Simulation summary

Compound; Symmetry; System; Method; Remark; Result
Co; Fm-3m; no spin; r²SCAN; -; density of electronic states g(E) within roughly 0.4 eV on either side of the Fermi level 2.053 states/eV per atom
geikielite (MgTiO₃); R-3, no. 148; -; PBE; doubtful; effective mass of electrons 3.60 m₀